Simulation summary

Mn2FePtNi4Pd4 (space group P1)
functional: HSE06
volume: 14.0 Å³ per atom

Al2In3Sb5 (space group No. 160)
functional: r2SCAN
volume: 32.9 Å³ per atom

CdAgSr2 (space group No. 11)
functional: PBEsol
volume: 32.0 Å³ per atom

Lu2RuIr (space group Fm-3m)
functional: r2SCAN
volume: 18.3 Å³ per atom

AgFr2Cl6 (space group No. 225), at p = 3 GPa
functional: r2SCAN
volume: 27.0 Å³ per atom

LaSc6AlN8 (space group C2/m)
functional: PBEsol
volume: 11.8 Å³ per atom

CuRh2NbTi (space group No. 40)
functional: r2SCAN
volume: 15.6 Å³ per atom

CaSrCsO6Br (space group No. 146)
functional: r2SCAN
volume: 16.4 Å³ per atom

Au3Ba2P3 (space group No. 71)
functional: HSE06
volume: 22.8 Å³ per atom

Ti9Cd3CN2 (space group P-3m1)
functional: HSE06
volume: 14.5 Å³ per atom

Hf6CN2 (space group No. 162)
functional: r2SCAN
volume: 15.8 Å³ per atom

InB4N2As3 (space group No. 160)
functional: PBEsol
volume: 12.3 Å³ per atom